Computed values

| Formula | Symmetry | Functional | Mean atomic volume [Å^3/atom] |
|---|---|---|---|
| ZnScIrPt | F-43m | HSE06 | 15 |
| Zr3CuAu5Al3 | Imm2 | EAM (force field) | 19 |